{"compound": "CaPb2I6", "space_group": "No. 156", "system": "+0.75% isotropic strain within the (0001) plane", "method": "r2SCAN+D3(BJ)", "electron effective mass [m_0]": 0.38}
{"compound": "lanthanum copper oxyselenide (LaCuOSe)", "space_group": "No. 129", "system": "-0.5% isotropic strain within the (110) plane", "method": "r2SCAN+D3(BJ)", "electron effective mass [m_0]": 0.55}
{"compound": "InScY2N4", "space_group": "No. 119", "system": "+3% isotropic strain within the (001) plane", "method": "PW91", "electron effective mass [m_0]": 0.36}
{"compound": "Mg3SSe2", "space_group": "No. 187", "method": "r2SCAN+D4", "electron effective mass [m_0]": 0.48}
{"compound": "Al3P2As", "space_group": "No. 156", "method": "GGA-PBEsol", "electron effective mass [m_0]": 0.32}
{"compound": "Mg2TiSiO6", "space_group": "Cm", "method": "GGA-PBEsol", "remark": "doubtful", "electron effective mass [m_0]": 1.72}
{"compound": "PbCdSTe", "space_group": "No. 156", "method": "r²SCAN", "electron effective mass [m_0]": 0.39}
{"compound": "AlInN2", "space_group": "No. 156", "system": "+0.5% isotropic strain within the (0001) plane", "method": "AM05", "electron effective mass [m_0]": 0.14}
{"compound": "W2SSe3", "system": "sheet", "method": "GGA-PBEsol", "remark": "doubtful", "electron effective mass [m_0]": 0.44}
{"compound": "GaInSe2", "space_group": "No. 160", "method": "PBEsol+D3(BJ)", "electron effective mass [m_0]": 0.07}
{"compound": "GaIn2ScO6", "space_group": "No. 146", "method": "GGA-PBEsol", "electron effective mass [m_0]": 0.27}
{"compound": "ZnHg2Pb3Te6", "space_group": "No. 156", "method": "r²SCAN", "remark": "doubtful", "electron effective mass [m_0]": 0.16}